First-principles data

MACE-MPA-0 (machine-learned potential) gives Nb$_2$C (Pnnm) a volume of 14.0 Å³ per atom.
r2SCAN+rVV10+SOC gives Ba$_4$As$_2$ClBr (P2/m) a volume of 37.0 Å³ per atom.